r2SCAN molecular dynamics predicts that the recoil ejection of Al2Cl6 from the surface of Cl-modified Al(111) (14.5 Cl nm⁻² added to the bare surface) (kick along the outward normal to the group Al2Cl6 as a whole, which has 1 Al-Cl bond to the surface and whose Al lies 1.21 Å below the highest atom, 0.83 nm² cell at 0 K) (remark: not checked against measurements; the fragment may still share charge with the slab where its flight was stopped) has an estimated outward translational kinetic energy of emitted Al₂Cl₇ far from the surface, given a recoil of 4.544 eV of 0.01 eV.